N12 predicts that As substituting for Ni in ZrNi2Si2 in I4/mmm (1 in 10) has a density of states within about 0.4 eV of the Fermi energy of 0.437 states/eV per atom.
r2SCAN+SOC gives a neutral Rh vacancy defect (next to 3 Ga and 5 Sc) in trigonal GaRh3Sc2 in P-3m1, #164 (pure-element reservoirs, 36-atom supercell) (remark: doubtful: it includes the strain energy of another functional's geometry) an E_f of 1.91 eV.
LAK gives the (001) surface plane of tetragonal CuMgP in P4/nmm, #129 (12.2 Å thick layer) a VBM depth below vacuum of 3.09 eV.
DFT (r2SCAN) gives tetragonal Rh2NiCr in P4/mmm, #123 (remark: doubtful) a D_calc of 10.18 g/cm3, a mean nearest-neighbour (NN) spacing of 2.618 Å, an avg. distance from Rh to its 12 NNs of 2.634 Å and an avg. distance from Ni to its 12 NNs of 2.634 Å.
DFT (r2SCAN) gives the (110) surface plane of monoclinic Sn2ZnSr in P2_1/m, #11 (9.8 Å thick layer) a mean nearest-neighbour (NN) spacing of 2.811 Å, a slab thickness between the outermost nuclei of 8.587 Å and a smallest interatomic separation of 2.568 Å.
DFT (PBEsol) predicts that a (110) film of CrRuIrGa (about 10 Å thick, with Mo for the outermost Cr) has a magnetic moment per atom of 0.32 μB per atom.
r2SCAN+D3(BJ)-ATM predicts that O substituting for N (site 2 of 4) in Zr2Ti4NbN7 in R-3m (14.3% O) has a density of states within about 0.4 eV of the Fermi energy of 0.422 states/eV per atom.
r2SCAN+SOC gives Re replacing Hf in rock-salt HfN (1-in-16 replacement) a density of states within about 0.4 eV of the Fermi energy of 0.302 states/eV per atom.
DFT (r2SCAN) gives Fe replacing Ti in tetragonal RhTi2 in I4/mmm, #139 (1-in-18 replacement) a substitutional energy of 1.26 eV.
hybrid DFT (HSE06) predicts that a neutral Ge vacancy defect (9-fold site) in orthorhombic Sc5Ge3 in Fmmm, #69 (32-atom host supercell) has a density of states within about 0.4 eV of the Fermi energy of 0.745 states/eV per atom.
r2SCAN+rVV10 predicts that the (001) surface of TlPO3 in P21/c (6.0 Å film) (remark: doubtful: it includes the strain energy of another functional's geometry) has an E_surf of 0.28 J m-2.
DFT (PBEsol) gives the (001) surface plane of tetragonal Ni2PtCo3 in I4_1/amd, #141 (21.0 Å thick layer) a density of states within about 0.2 eV of the Fermi energy of 1.203 states/eV per atom, a spin polarisation in the vicinity of the Fermi level of -71.86 % and a largest atomic spin magnetic moment of 1.964 μ_B.